CdSb2 (cadmium antimonide) (#98), Ni interstitial by the study of a defect (r2SCAN+rVV10, against HSE06's band edges) -> defect's formation energy in mid-gap, under the growth that favours it 0.89 eV, interstitial's formation energy in mid-gap, from its element 0.27 eV
Ca4Al6CrO16 (calcium aluminum chromium oxide) (#82) by r2SCAN -> net magnetic moment 0.00 μB/atom
Cd2ZnS3 (cadmium zinc sulfide) (#44), (132) surface plane by r2SCAN+rVV10 -> surface energy 0.61 J/m2
CdInAlO4 (cadmium indium aluminum oxide) (#74), (110) surface plane by r2SCAN -> adsorption energy of NH3 on a metal or metalloid ion -0.95 eV
Cd4SSeTe2 (#121), H interstitial by the study of a defect (r2SCAN+rVV10, against HSE06's band edges) -> defect's formation energy in mid-gap, under the growth that favours it 1.18 eV
Mg2Pt5Ge (magnesium platinum germanide) (#65), (110) surface plane by r2SCAN -> surface energy 1.66 J/m2
As2Sc3Se (#71), (105) surface plane by r2SCAN -> work function 3.43 eV
Ag16Ge7Hg8RuS32 (#1) by r2SCAN -> shear modulus 15 GPa, Young's modulus 42 GPa